Computed values

| Crystal | Case | Method | Mean density of states in a window of roughly ±0.2 eV centred on EF [states/eV per atom] | Degree of spin polarisation around EF [%] | Largest local spin magnetic moment μ_spin [μ_B] |
|---|---|---|---|---|---|
| WVS2Se2 | sheet | revPBE | 0.413 | 4.72 | 0.380 |